HfN (P63/mmc) | DFT-HSE06 | near-Fermi-level density of states (DOS, window half-width ≈ 0.2 eV): 0.224 states/eV per atom
SiO2 (P6_322), Be on the Si site (Be_Si), 1 in every 12 substituted | DD-RSH-CAM | total spin moment per cell: 2 Bohr magnetons
Ca4Mg2Pd5AuAs8 (P-42m), widely separated impurity pair | HSE12 | near-Fermi-level density of states (DOS, window half-width ≈ 0.4 eV): 0.288 states/eV per atom
TiNbGe (P4/nmm), Mg on the Ti site (Mg_Ti), 1 in every 8 substituted | DFT-HSE06 | near-Fermi-level density of states (DOS, window half-width ≈ 0.4 eV): 0.518 states/eV per atom
ScNbCo2Sb2 (Pmn2_1) | GW (G₀W₀@r2SCAN) | computed direct gap Eg,dir: 1.350 eV
ordered Ta0.5Nb2.5W (I4/mmm), (100)-oriented surface, 11.4 Å slab | DFT-r2SCAN | near-Fermi-level density of states (DOS, window half-width ≈ 0.2 eV): 0.993 states/eV per atom
NaAuO2 (Cmcm), Co on the Au site (Co_Au), 1 in every 8 substituted | DFT-PBEsol | total spin moment per cell: 2 Bohr magnetons | maximum spin magnetic moment on a single atom: 1.446 Bohr magnetons
WTi2VC4 (R-3m), neutral antisite vanadium on the W sublattice, supercell size: 32 atoms, reference: pure elements | DFT-HSE06 (remark: doubtful: it includes the strain energy of another functional's geometry) | energy of formation: -1.2 eV
Pd4Cu5 (Immm), (001)-oriented surface, 10.6 Å slab | DFT-PBEsol | electron work function: 5.1 eV
RhGeO4 (Cmmm), (010)-oriented surface, 12.6 Å slab | WC (remark: doubtful: it includes the strain energy of another functional's geometry) | E_surf: 1.5 J/m2
HfSn2SiO8 (Immm), (001)-oriented surface, 10.0 Å slab | rMS-RPBEl (remark: doubtful: it includes the strain energy of another functional's geometry) | E_surf: 0.9 J/m2
Co4PtNi2 (R3m), (11-20)-oriented surface, 6.4 Å slab | DFT (LDA) | net spin moment: 1.2 μB per atom
MgAgZn2 (I-4m2), (100) surface, 4.1 Å film | DFT (LDA) (remark: doubtful) | near-Fermi-level density of states (DOS, window half-width ≈ 0.2 eV): 0.303 states/eV per atom
Sc2Zn2O5 (P-3m1), neutral vacant Zn site (Va_Zn), 36-atom simulation cell | DFT-r2SCAN | average outward relaxation of the first-neighbor shell around the defect: 0.144 Å | largest displacement of a host atom: 0.163 Å
β-CdC2O4, P on the C site (P_C), 1 in every 8 substituted | WC | total spin moment per cell: 1 Bohr magnetons | maximum spin magnetic moment on a single atom: 0.318 Bohr magnetons
SrAl (R-3m) | r2SCAN-L (remark: doubtful: it includes the strain energy of another functional's geometry) | E_f: -0.3 eV per atom
MgAg2SiTe4 (I-42m) | DFT-r2SCAN | E_f: -0.3 eV per atom
BaCu2In (R-3m), (11-20)-oriented surface, 4.5 Å slab | DFT-PBEsol | near-Fermi-level density of states (DOS, window half-width ≈ 0.2 eV): 0.890 states/eV per atom
Au3AgIn5 (I-4m2) | DFT-r2SCAN | atomic volume: 23 Å3/atom
Hf2ZrNbN3 (R3m), (11-20)-oriented surface, 6.3 Å slab | BEEF-vdW | electron work function: 3.6 eV
As2OS2 (P1) | r2SCAN+D3(BJ) | directional harmonic mean hole mass ⟨1/mh*⟩⁻¹: 0.516 m_e
Ba5Zn4Ga (P4/mmm), (101)-oriented surface, 11.7 Å slab | DFT-PBEsol | electron work function: 2.8 eV
CoPt2Ni, (100) thin film, thickness ≈ 9 Å, indexed as {110} in the underlying tetragonal cell, Pd substituted for the outermost Pt | HISS | near-Fermi-level density of states (DOS, window half-width ≈ 0.2 eV): 0.195 states/eV per atom | spin polarization around the Fermi energy: -9.23 % | maximum spin magnetic moment on a single atom: 2.602 Bohr magnetons
W2MoTe6 (P3m1), neutral vacant Te site (Va_Te) (site 6 of 6), 36-atom simulation cell | DD-r2SCANH+SOC (remark: doubtful: the k-mesh, or the interpolation on it, may be too coarse) | computed energy of the lowest unoccupied state relative to the highest occupied state: 0.017 eV